Relaxed structures from a DFT study of Hf on Au's site at the 1/2⟨110⟩ 60° dislocation in Au (Fm-3m)

They can include metastable forms and reference structures, such as a clean host or a free molecule. Learned potentials proposed many of the starting structures, and made any amorphous part.

The defect in the dipole's cell (Au629Hf), relaxed in PBEsol with the first 423 atoms held:
630
Lattice="43.9403 0 -0.7218 1.2405 28.2963 0.7132 0 0 8.6613" pbc="T T T"
Au 20.598 1.246 -0.286
Au 22.343 3.484 -0.265
Au 42.462 10.467 -0.264
Au 44.093 12.923 -0.321
Au 29.203 5.614 -0.243
Au 34.266 5.583 -0.192
Au 24.117 5.735 -0.234
Au 30.933 7.942 -0.177
Au 25.957 8.037 -0.189
Au 40.888 8.031 -0.162
Au 37.557 10.347 -0.157
Au 39.202 12.779 -0.186
Au 41.219 1.049 -0.068
Au 39.33 5.637 -0.109
Au 35.922 7.942 -0.146
Au 32.637 10.303 -0.128
Au 27.719 10.375 -0.126
Au 42.842 3.41 -0.025
Au 24.541 12.894 -0.036
Au 21.354 15.452 0.074
Au 19.93 20.302 0.224
Au 3.418 10.666 0.269
Au 1.867 8.208 0.388
Au 1.799 15.387 0.369
Au 20.11 27.293 0.397
Au 0.494 5.775 0.713
Au 44.384 24.811 0.692
Au 2.457 1.239 0.805
Au 4.097 3.591 0.917
Au 7.662 1.351 1.085
Au 18.012 1.334 1.193
Au 12.848 1.4 1.218
Au 19.751 3.582 1.217
Au 31.735 5.588 1.218
Au 26.666 5.664 1.198
Au 21.545 5.822 1.233
Au 5.761 5.899 1.224
Au 43.357 8.107 1.224
Au 40.011 10.398 1.245
Au 41.647 12.837 1.196
Au 43.294 15.285 1.17
Au 9.334 3.659 1.262
Au 14.542 3.7 1.284
Au 36.798 5.597 1.295
Au 16.305 5.97 1.303
Au 33.429 7.931 1.283
Au 28.44 7.978 1.257
Au 38.409 7.977 1.301
Au 23.492 8.119 1.263
Au 18.646 8.322 1.307
Au 30.175 10.324 1.317
Au 35.1 10.313 1.308
Au 25.274 10.454 1.323
Au 43.805 1.14 1.448
Au 40.27 3.332 1.357
Au 41.872 5.698 1.374
Au 11.007 5.981 1.366
Au 9.122 8.33 1.445
Au 13.89 8.419 1.369
Au 20.42 10.669 1.357
Au 15.572 10.831 1.417
Au 22.11 13.006 1.426
Au 10.721 10.801 1.496
Au 12.356 13.234 1.533
Au 17.24 13.196 1.471
Au 18.917 15.545 1.533
Au 4.005 22.616 1.545
Au 2.067 27.171 1.468
Au 5.866 10.718 1.619
Au 7.485 13.149 1.627
Au 9.132 15.587 1.625
Au 14.023 15.634 1.564
Au 20.619 17.889 1.6
Au 10.79 18.008 1.618
Au 15.715 18.008 1.606
Au 7.477 20.34 1.625
Au 12.456 20.394 1.639
Au 9.081 22.722 1.625
Au 5.604 24.982 1.56
Au 7.237 27.334 1.633
Au 4.296 8.295 1.67
Au 4.246 15.476 1.737
Au 5.88 17.917 1.686
Au 2.531 20.204 1.712
Au 17.445 20.357 1.665
Au 14.144 22.739 1.703
Au 19.211 22.674 1.725
Au 10.732 25.063 1.705
Au 0.971 10.565 1.813
Au 2.598 13.026 1.765
Au 0.98 17.745 1.847
Au 20.953 24.951 1.775
Au 15.841 25.058 1.786
Au 12.407 27.382 1.825
Au 17.54 27.356 1.858
Au 43.414 27.073 2.108
Au 1.488 3.501 2.22
Au 3.093 5.848 2.314
Au 5.052 1.319 2.366
Au 20.598 1.246 2.601
Au 10.262 1.38 2.627
Au 22.343 3.484 2.622
Au 6.723 3.623 2.591
Au 29.203 5.614 2.644
Au 42.462 10.467 2.623
Au 44.093 12.923 2.566
Au 44.024 20.101 2.555
Au 15.429 1.388 2.66
Au 11.938 3.695 2.737
Au 17.148 3.66 2.698
Au 34.266 5.583 2.695
Au 24.117 5.735 2.653
Au 18.942 5.908 2.709
Au 30.933 7.942 2.711
Au 35.922 7.942 2.741
Au 25.957 8.037 2.698
Au 40.888 8.031 2.725
Au 21.054 8.219 2.725
Au 37.557 10.347 2.73
Au 39.202 12.779 2.701
Au 41.219 1.049 2.819
Au 39.33 5.637 2.779
Au 8.383 5.939 2.796
Au 13.651 5.997 2.784
Au 11.514 8.386 2.846
Au 16.263 8.397 2.781
Au 32.637 10.303 2.759
Au 27.719 10.375 2.761
Au 22.843 10.556 2.78
Au 17.998 10.77 2.828
Au 42.842 3.41 2.863
Au 13.146 10.839 2.897
Au 24.541 12.894 2.851
Au 19.678 13.114 2.891
Au 14.798 13.238 2.943
Au 1.439 22.538 2.922
Au 3.031 24.902 2.941
Au 6.713 8.3 2.967
Au 8.297 10.752 2.992
Au 9.92 13.196 3.019
Au 21.354 15.452 2.961
Au 11.576 15.624 3.033
Au 16.472 15.608 2.99
Au 18.173 17.963 3.049
Au 6.548 22.679 3.028
Au 4.653 27.264 2.984
Au 5.044 13.1 3.134
Au 6.69 15.538 3.118
Au 8.333 17.971 3.086
Au 13.252 18.023 3.052
Au 4.998 20.283 3.091
Au 19.93 20.302 3.111
Au 9.963 20.378 3.069
Au 14.952 20.387 3.098
Au 11.613 22.74 3.112
Au 8.168 25.039 3.072
Au 3.418 10.666 3.156
Au 3.428 17.845 3.199
Au 16.676 22.719 3.165
Au 18.393 25.019 3.232
Au 13.289 25.069 3.204
Au 9.827 27.364 3.191
Au 1.867 8.208 3.275
Au 1.799 15.387 3.256
Au 20.11 27.293 3.284
Au 14.975 27.384 3.3
Au 0.494 5.775 3.6
Au 44.384 24.811 3.579
Au 2.457 1.239 3.692
Au 4.097 3.591 3.804
Au 7.662 1.351 3.972
Au 18.012 1.334 4.08
Au 12.848 1.4 4.105
Au 19.751 3.582 4.104
Au 9.334 3.659 4.149
Au 31.735 5.588 4.105
Au 26.666 5.664 4.085
Au 21.545 5.822 4.12
Au 5.761 5.899 4.111
Au 28.44 7.978 4.144
Au 43.357 8.107 4.111
Au 40.011 10.398 4.132
Au 41.647 12.837 4.083
Au 43.294 15.285 4.057
Au 40.27 3.332 4.244
Au 14.542 3.7 4.171
Au 36.798 5.597 4.182
Au 16.305 5.97 4.191
Au 33.429 7.931 4.17
Au 38.409 7.977 4.188
Au 23.492 8.119 4.15
Au 18.646 8.322 4.194
Au 30.175 10.324 4.204
Au 35.1 10.313 4.195
Au 25.274 10.454 4.21
Au 20.42 10.669 4.245
Au 43.805 1.14 4.335
Au 41.872 5.698 4.261
Au 11.007 5.981 4.253
Au 9.122 8.33 4.332
Au 13.89 8.419 4.257
Au 15.572 10.831 4.304
Au 22.11 13.006 4.313
Au 10.721 10.801 4.383
Au 12.356 13.234 4.42
Au 17.24 13.196 4.358
Au 18.917 15.545 4.42
Au 4.005 22.616 4.433
Au 5.604 24.982 4.447
Au 2.067 27.171 4.355
Au 5.866 10.718 4.506
Au 7.485 13.149 4.514
Au 9.132 15.587 4.512
Au 14.023 15.634 4.451
Au 20.619 17.889 4.487
Au 10.79 18.008 4.505
Au 15.715 18.008 4.493
Au 7.477 20.34 4.512
Au 12.456 20.394 4.526
Au 9.081 22.722 4.512
Au 7.237 27.334 4.52
Au 4.296 8.295 4.557
Au 4.246 15.476 4.624
Au 5.88 17.917 4.573
Au 2.531 20.204 4.599
Au 17.445 20.357 4.552
Au 14.144 22.739 4.59
Au 19.211 22.674 4.612
Au 10.732 25.063 4.592
Au 0.971 10.565 4.7
Au 2.598 13.026 4.652
Au 0.98 17.745 4.734
Au 20.953 24.951 4.662
Au 15.841 25.058 4.673
Au 12.407 27.382 4.712
Au 17.54 27.356 4.746
Au 43.414 27.073 4.996
Au 1.488 3.501 5.107
Au 3.093 5.848 5.201
Au 5.052 1.319 5.253
Au 44.024 20.101 5.442
Au 20.598 1.246 5.488
Au 10.262 1.38 5.514
Au 15.429 1.388 5.547
Au 22.343 3.484 5.51
Au 6.723 3.623 5.478
Au 29.203 5.614 5.531
Au 24.117 5.735 5.54
Au 42.462 10.467 5.51
Au 44.093 12.923 5.453
Au 11.938 3.695 5.624
Au 17.148 3.66 5.586
Au 34.266 5.583 5.582
Au 18.942 5.908 5.596
Au 30.933 7.942 5.598
Au 35.922 7.942 5.628
Au 25.957 8.037 5.586
Au 40.888 8.031 5.612
Au 21.054 8.219 5.612
Au 32.637 10.303 5.647
Au 37.557 10.347 5.617
Au 27.719 10.375 5.648
Au 39.202 12.779 5.588
Au 41.219 1.049 5.706
Au 39.33 5.637 5.666
Au 8.383 5.94 5.683
Au 13.651 5.997 5.671
Au 11.514 8.386 5.733
Au 16.263 8.397 5.668
Au 22.843 10.556 5.667
Au 17.998 10.77 5.715
Au 24.541 12.894 5.738
Au 42.842 3.41 5.75
Au 13.145 10.839 5.784
Au 19.678 13.114 5.778
Au 14.798 13.238 5.83
Au 21.354 15.452 5.848
Au 1.439 22.538 5.809
Au 3.031 24.902 5.828
Au 6.713 8.3 5.855
Au 8.297 10.752 5.879
Au 9.92 13.196 5.906
Au 11.576 15.624 5.92
Au 16.472 15.608 5.877
Au 13.252 18.023 5.939
Au 18.173 17.963 5.936
Au 6.548 22.679 5.916
Au 4.653 27.264 5.871
Au 3.418 10.666 6.043
Au 5.044 13.1 6.021
Au 6.69 15.538 6.005
Au 8.333 17.971 5.973
Au 4.998 20.283 5.978
Au 19.93 20.302 5.998
Au 9.963 20.378 5.956
Au 14.952 20.387 5.985
Au 11.613 22.74 5.999
Au 8.168 25.039 5.959
Au 1.799 15.387 6.143
Au 3.428 17.845 6.086
Au 16.676 22.719 6.052
Au 18.393 25.019 6.119
Au 13.289 25.069 6.091
Au 9.827 27.364 6.078
Au 1.867 8.208 6.162
Au 20.11 27.293 6.171
Au 14.975 27.384 6.187
Au 0.494 5.775 6.487
Au 44.384 24.811 6.466
Au 2.457 1.239 6.579
Au 4.097 3.591 6.692
Au 7.662 1.351 6.859
Au 43.294 15.285 6.944
Au 18.012 1.334 6.968
Au 12.848 1.4 6.992
Au 19.751 3.582 6.991
Au 9.334 3.659 7.037
Au 31.735 5.588 6.992
Au 26.666 5.664 6.973
Au 21.545 5.822 7.007
Au 5.761 5.899 6.998
Au 28.44 7.978 7.031
Au 23.492 8.119 7.038
Au 43.357 8.107 6.999
Au 40.011 10.398 7.019
Au 41.647 12.837 6.971
Au 40.27 3.332 7.131
Au 14.542 3.7 7.058
Au 36.798 5.597 7.069
Au 41.872 5.698 7.149
Au 11.007 5.981 7.14
Au 16.305 5.97 7.078
Au 33.429 7.931 7.057
Au 38.409 7.977 7.075
Au 18.646 8.322 7.081
Au 13.89 8.419 7.144
Au 30.175 10.324 7.091
Au 35.1 10.313 7.083
Au 25.274 10.454 7.098
Au 20.42 10.669 7.131
Au 43.805 1.14 7.223
Au 9.122 8.33 7.219
Au 15.572 10.831 7.191
Au 22.11 13.006 7.2
Au 17.24 13.196 7.245
Au 2.067 27.171 7.242
Au 10.721 10.801 7.27
Au 12.356 13.234 7.307
Au 18.917 15.545 7.307
Au 14.023 15.634 7.338
Au 4.005 22.616 7.32
Au 5.604 24.982 7.334
Au 4.296 8.295 7.444
Au 5.866 10.718 7.393
Au 7.485 13.149 7.402
Au 9.132 15.587 7.399
Au 20.619 17.889 7.374
Au 10.79 18.008 7.392
Au 15.715 18.008 7.38
Au 7.477 20.34 7.399
Au 12.456 20.394 7.413
Au 17.445 20.357 7.439
Au 9.081 22.722 7.399
Au 7.237 27.334 7.407
Au 2.598 13.026 7.539
Au 4.246 15.476 7.511
Au 5.88 17.917 7.461
Au 2.531 20.204 7.486
Au 14.144 22.739 7.477
Au 19.211 22.674 7.499
Au 20.953 24.951 7.549
Au 10.732 25.063 7.479
Au 0.971 10.565 7.586
Au 0.98 17.745 7.621
Au 15.841 25.058 7.56
Au 12.407 27.382 7.599
Au 17.54 27.356 7.633
Au 43.414 27.073 7.883
Au 1.488 3.502 7.994
Au 5.052 1.319 8.14
Au 3.093 5.848 8.088
Au 44.024 20.101 8.33
Au 10.262 1.38 8.401
Au 15.429 1.388 8.434
Au 6.723 3.623 8.365
Au 11.938 3.695 8.511
Au 17.148 3.66 8.472
Au 18.942 5.908 8.483
Au 21.054 8.219 8.499
Au 8.383 5.939 8.569
Au 13.651 5.997 8.558
Au 11.514 8.386 8.62
Au 16.263 8.397 8.555
Au 22.843 10.556 8.554
Au 17.998 10.77 8.602
Au 6.713 8.3 8.741
Au 13.146 10.839 8.671
Au 19.678 13.114 8.665
Au 14.798 13.238 8.717
Au 1.439 22.538 8.695
Au 3.031 24.902 8.715
Au 8.297 10.752 8.766
Au 9.92 13.196 8.793
Au 11.576 15.624 8.807
Au 16.472 15.608 8.764
Au 13.252 18.023 8.826
Au 18.173 17.963 8.823
Au 9.963 20.378 8.843
Au 6.548 22.679 8.802
Au 8.168 25.039 8.846
Au 4.653 27.264 8.757
Au 5.044 13.1 8.908
Au 6.69 15.538 8.892
Au 8.333 17.971 8.86
Au 4.998 20.283 8.865
Au 14.952 20.387 8.872
Au 11.613 22.74 8.886
Au 16.676 22.719 8.939
Au 3.428 17.845 8.973
Au 18.393 25.019 9.006
Au 13.289 25.069 8.977
Au 9.827 27.364 8.965
Au 14.975 27.384 9.074
Au 25.76 1.048 -0.357
Au 30.898 0.95 -0.374
Au 36.057 0.966 -0.273
Au 27.481 3.316 -0.308
Au 32.587 3.257 -0.281
Au 37.711 3.286 -0.154
Au 40.849 15.215 -0.2
Au 42.473 17.647 -0.218
Au 29.42 12.726 -0.065
Au 34.318 12.698 -0.105
Au 35.976 15.122 -0.089
Au 37.596 17.57 -0.06
Au 31.096 15.085 -0.016
Au 26.216 15.233 0.034
Au 32.748 17.476 0.03
Au 39.178 20.023 -0.029
Au 27.902 17.577 0.096
Au 23.052 17.79 0.144
Au 29.643 19.947 0.142
Au 34.348 19.953 0.088
Au 37.479 22.382 0.128
Au 24.835 20.127 0.2
Hf 32.225 22.288 0.152
Au 26.942 22.432 0.217
Au 33.908 24.614 0.19
Au 28.703 24.686 0.23
Au 21.76 22.607 0.272
Au 39.148 24.695 0.323
Au 23.528 24.86 0.303
Au 30.443 26.945 0.268
Au 35.619 26.949 0.296
Au 25.273 27.096 0.326
Au 40.817 26.998 0.544
Au 42.774 22.468 0.58
Au 33.471 0.943 1.096
Au 28.333 0.98 1.067
Au 23.182 1.142 1.118
Au 30.034 3.277 1.138
Au 35.144 3.26 1.214
Au 24.918 3.39 1.151
Au 38.636 0.985 1.281
Au 36.762 12.733 1.305
Au 38.41 15.171 1.305
Au 40.026 17.601 1.316
Au 41.595 20.022 1.273
Au 31.869 12.69 1.362
Au 26.975 12.795 1.392
Au 33.541 15.083 1.395
Au 35.174 17.52 1.429
Au 28.65 15.139 1.453
Au 23.785 15.341 1.499
Au 30.323 17.492 1.51
Au 36.761 19.991 1.482
Au 25.476 17.677 1.566
Au 32 19.891 1.584
Au 27.246 20.02 1.614
Au 34.824 22.344 1.574
Au 29.619 22.37 1.611
Au 31.348 24.621 1.63
Au 22.395 20.225 1.661
Au 40.112 22.418 1.686
Au 24.33 22.521 1.693
Au 36.54 24.662 1.656
Au 26.119 24.759 1.711
Au 33.028 26.934 1.709
Au 27.858 27.009 1.736
Au 38.21 26.971 1.831
Au 22.688 27.2 1.808
Au 41.773 24.727 1.986
Au 30.897 0.949 2.511
Au 25.76 1.05 2.529
Au 36.047 0.959 2.614
Au 27.478 3.325 2.575
Au 32.588 3.256 2.605
Au 37.707 3.28 2.733
Au 40.849 15.215 2.687
Au 42.471 17.647 2.669
Au 29.419 12.725 2.822
Au 34.32 12.692 2.779
Au 35.978 15.122 2.798
Au 37.595 17.571 2.826
Au 31.095 15.082 2.871
Au 26.216 15.231 2.921
Au 32.754 17.452 2.925
Au 39.175 20.022 2.855
Au 27.896 17.569 2.983
Au 23.051 17.79 3.03
Au 29.615 19.928 3.039
Au 34.386 19.914 2.985
Au 32.226 22.33 3.016
Au 37.497 22.381 3.014
Au 24.834 20.126 3.086
Au 26.929 22.435 3.101
Au 33.945 24.64 3.093
Au 28.722 24.681 3.113
Au 21.755 22.607 3.157
Au 39.153 24.697 3.209
Au 23.529 24.86 3.19
Au 35.613 26.943 3.184
Au 30.437 26.957 3.159
Au 25.272 27.097 3.213
Au 40.819 27 3.431
Au 42.78 22.468 3.467
Au 33.467 0.942 3.984
Au 28.322 1 3.954
Au 23.181 1.143 4.006
Au 30.036 3.274 4.025
Au 24.918 3.391 4.038
Au 35.144 3.26 4.101
Au 38.637 0.985 4.169
Au 31.869 12.689 4.249
Au 36.762 12.729 4.191
Au 38.41 15.171 4.191
Au 40.024 17.603 4.204
Au 41.594 20.023 4.159
Au 26.976 12.795 4.279
Au 28.652 15.139 4.341
Au 33.545 15.06 4.285
Au 35.178 17.509 4.322
Au 23.785 15.341 4.386
Au 30.326 17.491 4.395
Au 31.997 19.902 4.448
Au 36.778 19.992 4.378
Au 25.475 17.677 4.454
Au 27.237 20.026 4.505
Au 22.395 20.225 4.548
Au 34.88 22.337 4.457
Au 29.548 22.364 4.505
Au 31.318 24.634 4.53
Au 36.549 24.661 4.546
Au 40.123 22.419 4.573
Au 24.318 22.522 4.579
Au 26.12 24.76 4.597
Au 33.016 26.934 4.596
Au 27.857 27.011 4.621
Au 38.211 26.971 4.718
Au 22.686 27.201 4.695
Au 41.775 24.728 4.874
Au 30.897 0.948 5.4
Au 25.759 1.049 5.418
Au 36.047 0.959 5.501
Au 27.479 3.322 5.47
Au 32.587 3.257 5.492
Au 37.708 3.281 5.619
Au 40.849 15.215 5.574
Au 42.472 17.648 5.556
Au 29.418 12.725 5.71
Au 34.32 12.688 5.674
Au 35.979 15.119 5.685
Au 37.598 17.572 5.716
Au 39.18 20.024 5.748
Au 31.094 15.082 5.76
Au 26.217 15.23 5.808
Au 32.754 17.462 5.796
Au 27.897 17.57 5.87
Au 23.052 17.79 5.918
Au 29.616 19.928 5.914
Au 34.386 19.922 5.851
Au 32.209 22.335 5.942
Au 37.493 22.381 5.905
Au 33.943 24.641 5.947
Au 24.836 20.128 5.974
Au 26.926 22.436 5.992
Au 21.756 22.607 6.048
Au 28.723 24.684 6.002
Au 30.436 26.961 6.037
Au 39.15 24.696 6.097
Au 23.528 24.86 6.078
Au 35.613 26.944 6.071
Au 25.272 27.097 6.1
Au 40.819 26.999 6.319
Au 42.774 22.469 6.355
Au 28.333 0.979 6.842
Au 33.468 0.944 6.872
Au 23.182 1.142 6.893
Au 30.034 3.276 6.913
Au 24.918 3.39 6.925
Au 35.144 3.259 6.988
Au 41.596 20.023 7.049
Au 38.637 0.985 7.055
Au 31.869 12.689 7.137
Au 36.763 12.733 7.079
Au 38.41 15.171 7.079
Au 40.027 17.601 7.091
Au 26.976 12.794 7.167
Au 28.65 15.138 7.229
Au 33.54 15.083 7.169
Au 35.175 17.517 7.21
Au 23.785 15.34 7.273
Au 30.322 17.491 7.281
Au 25.476 17.677 7.341
Au 32.001 19.898 7.314
Au 36.762 19.994 7.271
Au 34.816 22.351 7.344
Au 27.245 20.023 7.396
Au 22.396 20.224 7.434
Au 29.613 22.378 7.396
Au 31.349 24.625 7.43
Au 36.537 24.663 7.436
Au 40.109 22.418 7.459
Au 24.329 22.522 7.467
Au 26.118 24.759 7.482
Au 33.029 26.934 7.485
Au 27.858 27.009 7.506
Au 38.211 26.97 7.605
Au 22.688 27.2 7.582
Au 41.771 24.726 7.762
